Simulation summary

Task: estimate the ωB97M-V//ωB97X-D3(BJ) result for gaseous InMe(iPr-amd) (name: (N,N'-diisopropylacetamidinato)(methyl)indium) (remark: not checked against measurements).
Answer: adiabatic ionization energy (AIE) 5.25 eV

Q: What does B2GP-PLYP-D3(BJ)//ωB97X-D3(BJ) give for gaseous ZnCl2 (name: zinc dichloride) (remark: not checked against measurements; this method's vertical and adiabatic electronic energies are in an impossible order, so at least one is poor)?
A: The adiabatic ionization energy (AIE) is 11.69 eV.

Task: estimate the ωB97M-V//ωB97X-D3(BJ) result for gaseous Ti(GeH3)Cl3 (name: trichloro(germyl)titanium) (remark: not checked against measurements; unsure, as CCSD(T) disagrees).
Answer: adiabatic ionisation energy to the rearranged cation 7.90 eV

Task: estimate the ωB97M-V//ωB97X-D3(BJ) result for gaseous TiPh(OMe)2 (name: dimethoxo(phenyl)titanium) (remark: not checked against measurements).
Answer: adiabatic ionisation energy to the rearranged cation 6.46 eV

Q: What does ωB97M-V//ωB97X-D3(BJ) give for gaseous Sb(SiMe3)Cl (name: chloro(trimethylsilyl)antimony) (remark: not checked against measurements)?
A: The adiabatic ionisation energy to the rearranged cation is 7.23 eV.

Task: estimate the ωB97M-V//ωB97X-D3(BJ) result for gaseous SbH2(NiPr2) (name: (diisopropylamido)dihydridoantimony) (remark: not checked against measurements; the ion is at best metastable).
Answer: adiabatic ionization energy (AIE) 7.21 eV, adiabatic electron affinity E<sub>ea</sub> -0.25 eV and E(neutral) − E(anion) at the anion's equilibrium geometry 1.22 eV

Q: What does CCSD(T)//ωB97X-D3(BJ) give for gaseous GaMe2(tBu) (name: (tert-butyl)dimethylgallium) (remark: not checked against measurements)?
A: The adiabatic ionization energy (AIE) is 7.66 eV.

Q: What does PBE0-D3(BJ)//ωB97X-D3(BJ) give for gaseous MoCl5(hmds) (name: (bis(trimethylsilyl)amido)pentachloromolybdenum) (remark: not checked against measurements; the ion is at best metastable)?
A: The adiabatic ionisation energy to the rearranged cation is 7.65 eV.